When an N atom (bonded to 2 H and N, and to Hf of the surface; donating an H bond to O) of intact adsorbed N2H4 on hydroxylated monoclinic HfO2(001), with 7.6 bridging OH per nm² (coverage 0.95 per nm²) is calculated with PBEsol ΔSCF on r²SCAN+rVV10 geometries (remark: its lab check passed, but had no case like this), the core-level N 1s binding energy (from the vacuum level of the adsorbate-free surface, calibrated to one measured line) is 405.71 eV.

When an N atom (bonded to 2 C and Hf, and to Si of the surface) of intact adsorbed Hf(NMe2)4 on amorphous Si3N4 terminated with 4.3 F and 4.3 NH per nm² (adsorbed at a surface density of 0.86 × 10¹⁴ per cm²) is calculated with HSE06 ΔSCF on r²SCAN+rVV10 geometries (remark: its lab check passed, but had no case like this; one small patch, and a learned potential made the glass; the surface is metastable, as it has a lower form), the core-level N 1s binding energy (from the vacuum level of the adsorbate-free surface, calibrated to one measured line) is 403.90 eV and the core-level N 1s binding-energy shift (relative to the substrate's own line) is 0.99 eV.

We ran RPBE ΔSCF on r²SCAN+rVV10 geometries on an N atom (bonded to 2 C and Sn; N-C 1.45 Å, N-Sn 2.07 Å) of intact adsorbed Sn(NMe2)4 on bare cubic TaN(100), distorted (coverage 0.65 per nm²) (remark: its lab check passed, but had no case like this; the thin slab distorts; the surface is metastable, as it has a lower form; the slab is probably too thin, so it may be 0.4 eV off; at best metastable, as a reacted form is lower; the hole is probably overscreened in this small cell; a charge-transfer final state, so the main line may lie higher) and found that its core-level N 1s binding energy (from the Fermi level, calibrated to one measured line) is 398.78 eV and its core-level N 1s binding-energy shift (relative to the substrate's own line) is 0.33 eV.

When an N atom (in C16H40N4Ta, which has no bond to the surface; bonded to 2 C and Ta; one of 2 alike) of reacted Ta(NtBu)(NEt2)3 (turned into C16H40N4Ta (with H from the slab, with no bond to the surface)) on Ru(0001) with 1 ML of H in fcc sites (adsorbed at a surface density of 0.63 × 10¹⁴ per cm²) is calculated with r²SCAN ΔSCF on r²SCAN+rVV10 geometries (remark: its lab check passed, but had no case like this; other products may be lower; the hole is probably overscreened in this small cell; a charge-transfer final state, so the main line may lie higher), the core-level N 1s binding energy (from the Fermi level, calibrated to one measured line) is 398.81 eV.

We ran r²SCAN ΔSCF on r²SCAN+rVV10 geometries on an N atom (in a molecule with no bond to the surface; bonded to 2 C and Zr; one of 4 alike) of intact adsorbed Zr(NEtMe)4 on silanol-terminated SiO2 (α-cristobalite, (101) face) with 4.9 single ≡Si–OH sites per nm² (adsorbed at a surface density of 0.61 × 10¹⁴ per cm²) (remark: its lab check passed, but had no case like this; at best metastable, as a reacted form is lower) and found that its core-level N 1s binding energy (from the vacuum level of the adsorbate-free surface, calibrated to one measured line) is 402.93 eV.

We ran r²SCAN ΔSCF on r²SCAN+rVV10 geometries on an N atom (in a molecule with no bond to the surface; bonded to 2 C and Si; accepting an H bond from O) of intact adsorbed trimethyl(pyrrolidino)silane on hydroxylated α-Al2O3(0001) termination with 15.3 μ-OH/nm² (adsorbed at a surface density of 0.73 × 10¹⁴ per cm²) (remark: its lab check passed, but had no case like this) and found that its core-level N 1s binding energy (from the vacuum level of the adsorbate-free surface, calibrated to one measured line) is 402.78 eV.

We ran HSE06 ΔSCF on r²SCAN+rVV10 geometries on an N atom (in C9H17N2Zr; bonded to 2 C and Zr, and to Ge of the surface) of the adsorbed product of the step ZrCp(NMe2)3 → Zr(C5H5)(NMe2)2* + NMe2* on clean (100) surface of germanium with p(2×2) ordering of buckled dimers (adsorbed at a surface density of 0.78 × 10¹⁴ per cm²) (remark: its lab check passed, but had no case like this; the product may have lower forms) and found that its core-level N 1s binding energy (from the vacuum level of the adsorbate-free surface, calibrated to one measured line) is 403.81 eV.

We ran RPBE ΔSCF on r²SCAN+rVV10 geometries on an N atom (bonded to 2 C and Si, and to Si of the surface) of intact adsorbed SiH3(NEt2) on bare, unpassivated NiSi(010) (space group No. 62, Pnma setting, b shortest) (adsorbed at a surface density of 0.89 × 10¹⁴ per cm²) (remark: its lab check passed, but had no case like this; the thin slab distorts; the surface is metastable, as it has a lower form) and found that its core-level N 1s binding energy (from the Fermi level, calibrated to one measured line) is 399.83 eV.